Simulation summary

Al2Cs2P2S [C2/m], (010)-oriented surface, 5.9 Å thick
functional: DFT (PBEsol)
ionization potential: 3.8 eV

BaSrCl4 [R-3m], (11-20) surface, 5.0 Å film
functional: DFT (PBEsol)
ionization potential: 6.6 eV